Calculated properties

crystal & case & functional & remark & result \\
\hline
Cu self-diffusion along the Σ13 (320)[001] symmetric tilt grain boundary in fcc Cu & - & RPBE & the same calculation in r2SCAN missed its lab check; may depend on the cell's width & migration barrier of the Cu vacancy (along [2-30]) 0.49 eV; migration barrier of the Cu self-interstitial (along [2-30]) 1.08 eV \\
Cu self-diffusion along the coincidence interface of Cu(111) with two sheets of graphene & commensurate 12:13 surface cells, θ = 16.1°, ε(graphene) = -1.5%, -1.5% & RPBE+D4 & the same calculation in r2SCAN missed its lab check; an idealized interface & migration barrier of the Cu vacancy (along [-101]) 0.75 eV; migration barrier of the Cu vacancy (along [1-21]) 0.75 eV \\
Cu self-diffusion along the coincidence interface of Cu(111) with Al-terminated wurtzite AlN(0001) & near-coincidence 13:9 cell, rotated through 13.9°, AlN layer under -2.2% and -2.2% in-plane strain & RPBE & the same calculation in r2SCAN missed its lab check; an idealized interface & migration barrier of the Cu vacancy (along [-101]) 0.66 eV; migration barrier of the Cu vacancy (along [1-21]) 0.66 eV; migration barrier of the Cu self-interstitial (along [-101]) 0.39 eV; migration barrier of the Cu self-interstitial (along [1-21]) 0.39 eV \\